* TiNb5Fe4Pd2 (I4/mmm): GAM (remark: doubtful: the cells may be in different spin or electronic states, so their differences needn't come from the stated change) formation energy referenced to the P4/mmm phases of Ti3Fe2Pd and Nb3Fe2Pd 39.73 meV/atom